Computed values

Within DFT-r2SCAN, Hf₂Rh₃Zn₂ (#12) is found to have a permittivity at 633 nm (ε1) of 3.1 and a permittivity at 633 nm (ε2) of 20.

Within DFT-r2SCAN, La3Pt2Cu4 (C2/m) is found to have a permittivity at 633 nm (ε1) of -0.30 and a permittivity at 633 nm (ε2) of 9.7.

MgPt₇Ge₂ (#139) was studied in DFT-r2SCAN, where its permittivity at 633 nm (ε1) equals -5.1 and its permittivity at 633 nm (ε2) equals 25.

Within DFT-r2SCAN, La3Ru (Cmcm) is found to have a permittivity at 633 nm (ε1) of -1.2 and a permittivity at 633 nm (ε2) of 22.

Within DFT-r2SCAN, YAu8Al2 (C2/m) is found to have a permittivity at 633 nm (ε1) of -11 and a permittivity at 633 nm (ε2) of 21.

Within DFT-r2SCAN, SrPt₅Au₇ (#44) is found to have a permittivity at 633 nm (ε1) of -5.9 and a permittivity at 633 nm (ε2) of 17.

Y₂Si₃ (#44) was studied in DFT-r2SCAN, where its permittivity at 633 nm (ε1) equals 4.5 and its permittivity at 633 nm (ε2) equals 19.

Within DFT-r2SCAN, YPt₂Zn₅ (#71) is found to have a permittivity at 633 nm (ε1) of -16 and a permittivity at 633 nm (ε2) of 17.

Ba2Ir2Sn2N (C2/m) was studied in DFT-r2SCAN, where its permittivity at 633 nm (ε1) equals 2.3 and its permittivity at 633 nm (ε2) equals 11.

Within DFT-r2SCAN, SrZnGa3 (I4mm) is found to have a permittivity at 633 nm (ε1) of -4.5 and a permittivity at 633 nm (ε2) of 24.

Fe₂Co₂Al (#166) was studied in DFT-r2SCAN, where its permittivity at 633 nm (ε1) equals -2.6 and its permittivity at 633 nm (ε2) equals 20.

Within DFT-r2SCAN, Ti3InH (Pm-3m) is found to have a permittivity at 633 nm (ε1) of -1.7 and a permittivity at 633 nm (ε2) of 21.

Within DFT-r2SCAN, Y₂NiGe₃ (#25) is found to have a permittivity at 633 nm (ε1) of -0.73 and a permittivity at 633 nm (ε2) of 17.

Ag₃Ga (#59) was studied in DFT-r2SCAN, where its permittivity at 633 nm (ε1) equals -14 and its permittivity at 633 nm (ε2) equals 8.5.

Within DFT-r2SCAN, Er₆Zn₂₃ (#225) is found to have a permittivity at 633 nm (ε1) of -4.9 and a permittivity at 633 nm (ε2) of 25.

Within DFT-r2SCAN, Pd₄AgAu₅ (#123) is found to have a permittivity at 633 nm (ε1) of -9.6 and a permittivity at 633 nm (ε2) of 16.

CsCl-type LaCd was studied in DFT-r2SCAN, where its permittivity at 633 nm (ε1) equals -4.4 and its permittivity at 633 nm (ε2) equals 18.

Within DFT-r2SCAN, YZr₂Cu (#71) is found to have a permittivity at 633 nm (ε1) of -1.7 and a permittivity at 633 nm (ε2) of 19.

Cu₄Au₃ (#71) was studied in DFT-r2SCAN, where its permittivity at 633 nm (ε1) equals -9.8 and its permittivity at 633 nm (ε2) equals 8.7.

Within DFT-r2SCAN, LiAu3 (Pm-3m) is found to have a permittivity at 633 nm (ε1) of -15 and a permittivity at 633 nm (ε2) of 4.2.

Within DFT-r2SCAN, ScNi₂Ge₂Si (#139) is found to have a permittivity at 633 nm (ε1) of 3.2 and a permittivity at 633 nm (ε2) of 18.

Ni8Al2Si (C2/m) was studied in DFT-r2SCAN, where its permittivity at 633 nm (ε1) equals -8.4 and its permittivity at 633 nm (ε2) equals 18.

Within DFT-r2SCAN, Y2HfPd9 (P4/mmm) is found to have a permittivity at 633 nm (ε1) of 27 and a permittivity at 633 nm (ε2) of 23.

Within DFT-r2SCAN, NiPt (Cmcm) is found to have a permittivity at 633 nm (ε1) of -8.3 and a permittivity at 633 nm (ε2) of 27.

Within DFT-r2SCAN, SrNiRhGa₂ (#119) is found to have a permittivity at 633 nm (ε1) of -6.9 and a permittivity at 633 nm (ε2) of 17.

Within DFT-r2SCAN, FePtAl (#63) is found to have a permittivity at 633 nm (ε1) of -7.0 and a permittivity at 633 nm (ε2) of 18.

Within DFT-r2SCAN, LaYSn6 (P4/mmm) is found to have a permittivity at 633 nm (ε1) of -17 and a permittivity at 633 nm (ε2) of 24.

Within DFT-r2SCAN, LaNi₂Ag₃ (#191) is found to have a permittivity at 633 nm (ε1) of -8.8 and a permittivity at 633 nm (ε2) of 18.

Within DFT-r2SCAN, La3Pt4Al4 (Immm) is found to have a permittivity at 633 nm (ε1) of -2.3 and a permittivity at 633 nm (ε2) of 16.

Ca₂YScS₄ (#10) was studied in DFT-r2SCAN, where its permittivity at 633 nm (ε1) equals -0.92 and its permittivity at 633 nm (ε2) equals 2.1.

Within DFT-r2SCAN, Y₄Si₃ (#220) is found to have a permittivity at 633 nm (ε1) of 2.4 and a permittivity at 633 nm (ε2) of 17.

Within DFT-r2SCAN, Zr₃RhZn₂ (#123) is found to have a permittivity at 633 nm (ε1) of -6.4 and a permittivity at 633 nm (ε2) of 24.